Computed values

According to HSE06+D3(BJ), In4Se3S (R3m) (remark: without LO-TO splitting) has a highest phonon wavenumber at q = 0 (without LO–TO splitting) of 277 cm-1. According to r²SCAN, TiSiC2 (P6_3mc) (remark: without LO-TO splitting) has a highest phonon wavenumber at q = 0 (without LO–TO splitting) of 815 cm-1. According to r²SCAN, CsGeSbI6 (P312) (at 4 GPa) (remark: without LO-TO splitting) has a highest phonon wavenumber at q = 0 (without LO–TO splitting) of 178 cm-1. At the PBEsol level, InGa3P2Sb2 (Pm) (-4.5% uniaxial strain along [100], other dimensions held) (remark: without LO-TO splitting) shows a highest phonon wavenumber at q = 0 (without LO–TO splitting) of 362 cm-1. According to SevenNet-0 (machine-learned potential), PdSbAs (Pmn2_1) (+1.6% biaxial strain in the (001) plane, other dimensions held) (remark: doubtful: it relaxed to a cell whose proportions differ from the given one's by over 8%; without LO-TO splitting) has a highest phonon wavenumber at q = 0 (without LO–TO splitting) of 173 cm-1. At the PET-OMat-S (machine-learned potential) level, GeCdZn5Se7 (R3m) (remark: without LO-TO splitting) shows a highest phonon wavenumber at q = 0 (without LO–TO splitting) of 219 cm-1. At the r²SCAN level, LaIn2HgSi (I4mm) (remark: without LO-TO splitting) shows a highest phonon wavenumber at q = 0 (without LO–TO splitting) of 257 cm-1. At the PBEsol level, InBN2 (P-4m2) (at 4.5 GPa) (remark: without LO-TO splitting) shows a highest phonon wavenumber at q = 0 (without LO–TO splitting) of 897 cm-1. At the PBEsol level, CaZn3Te4 (P-4m2) (remark: without LO-TO splitting) shows a highest phonon wavenumber at q = 0 (without LO–TO splitting) of 240 cm-1. According to PBEsol, BaSrZr2O6 (Imm2) (remark: without LO-TO splitting) has a highest phonon wavenumber at q = 0 (without LO–TO splitting) of 783 cm-1. At the HSE06 level, InB3PSb3 (Pmm2) (remark: without LO-TO splitting) shows a highest phonon wavenumber at q = 0 (without LO–TO splitting) of 702 cm-1. According to PBEsol, TiRhNi2 (I4/mmm) (remark: without LO-TO splitting) has a highest phonon wavenumber at q = 0 (without LO–TO splitting) of 259 cm-1. According to HSE06+D3(BJ), AuSeH (P-1) (remark: without LO-TO splitting) has a highest phonon wavenumber at q = 0 (without LO–TO splitting) of 4107 cm-1. According to r²SCAN, Zr6Ta3Ir2Rh (Cmmm) (+0.75% biaxial strain in the (100) plane) (remark: without LO-TO splitting) has a highest phonon wavenumber at q = 0 (without LO–TO splitting) of 211 cm-1. According to PBEsol, Ti6Ga2C (P4/mmm) (+1% uniaxial strain along [001]) (remark: without LO-TO splitting) has a highest phonon wavenumber at q = 0 (without LO–TO splitting) of 732 cm-1. According to PBEsol, Cs2KCuF6 double perovskite (-0.8% biaxial strain in the (111) plane) (remark: without LO-TO splitting) has a highest phonon wavenumber at q = 0 (without LO–TO splitting) of 475 cm-1.